Simulation summary

Compound, Case, Method, Remark, ⁷¹Ga QCC (C_Q) [MHz]
amorphous InGaZnO4, "Ga atom (bonded to 4 O; to 5 O without the defect; 2.24 Å from the defect) at an O vacancy holding one H (charge -1; as H on metal; the missing O was bonded to 1 In, 2 Ga and 1 Zn; nearest metals Ga at 2.0 Å, Zn at 2.0 Å, Ga at 2.2 Å, In at 2.4 Å and Zn at 3.3 Å)", HSE06 on r²SCAN geometries, "such values missed their lab check; a learned potential made the glass; it may ionize in a larger cell; metals trap two of the electrons, and in HSE06 such forms are almost never as stable as charge +1", 19.0